Computed values

orthorhombic GeSi(100) slab [Pmma, orthorhombic], hydrogen-terminated film, 7.9 Å thick by HSE06@PBE → theoretical E_g 1.89 eV; vs observed: Si0.5Ge0.5 (alloy, amorphous): optical gap = 1.45 eV (film, hydrogenated a-Si,Ge:H, about 50 at.% Ge, glow discharge, Tauc plot)